Formula & System & Functional & Remark & ¹⁴N Fermi contact hyperfine constant [MHz] & Nitrogen-14 anisotropic hyperfine parameter (A∥ − a)/2 [MHz] \\
\hline
AlN & pair made of Y on the Al site and Zn on the Al site, charge 0, spin 1/2, about Cs symmetry, nucleus: N with 2 Al at 1.86 to 1.87 Å, 1 Zn at 2.07 Å and 1 Y at 2.17 Å, with the most spin & r2SCAN on HSE06 geometries & in a test radical the isotropic part was over 25% off the all-electron value & 36.5 & 26.2 \\